Calculated properties

Compound & Symmetry & System & Theory & Magnetization M [μB per atom] \\
\hline
V3Ru2Fe2 & C2/m & spins parallel & rVV10 & 0.39 \\
FeCu2Ga & Fm-3m & at 6 GPa & PBEsol & 0.66 \\
La2NiPtO6 & C2/m & spins 120° spiral & LDA+U & 0.00 \\
FeCoPd6 & P4/mmm & at 10 GPa & LDA & 0.86 \\
Mn2PtIn3 & P4/mmm & - & PBEsol+SOC & 1.09 \\
CuPt4Ni4 & I4/mmm, no. 139 & (110) biaxial strain, ε = +3% & PBEsol & 0.40 \\
PtCoO3 & Cmmm, no. 65 & - & PBEsol & 0.36 \\
RuCo3GeSi3 & R3 & -2% biaxial strain in the (0001) plane & PBEsol & 0.11 \\